Computed values

[GGA-PBEsol] ordered PbSe0.5Te0.5 in Pmc2_1, orthorhombic, (110) facet, 15.9 Å slab: electron affinity = 4.25 eV
[r²SCAN] Bi1 Cu1 O1 Te1 in P4/nmm, tetragonal, (100) facet, 4.1 Å slab: electron affinity = 3.80 eV
[LDA] GeSiO4 in P21/c, (010) surface, 8.7 Å film: electron affinity = 5.97 eV
[HSE] monoclinic Cu2GeS3 in Cc, monoclinic, (010) facet, 16.7 Å slab: electron affinity = 4.37 eV